Calculated properties

NaSm$_3$SiS$_7$ (P6$_3$, #173)
functional: r2SCAN meta-GGA
remark: 4f levels left out
formation energy relative to the convex hull: 24 meV/atom
mass per unit volume: 4.71 g/cm^3
experiment: density = 4.935 g/cm³ (hexagonal, single crystal, calculated from X-ray cell)

Ca$_2$GeB$_2$O$_7$ (P$\bar{4}$2$_1$m, #113)
functional: r2SCAN meta-GGA
centroid of the Ca-projected phonon DOS: 231 cm^-1
centroid of the Ge-projected phonon DOS: 306 cm^-1
centroid of the B-projected phonon DOS: 785 cm^-1
centroid of the O-projected phonon DOS: 516 cm^-1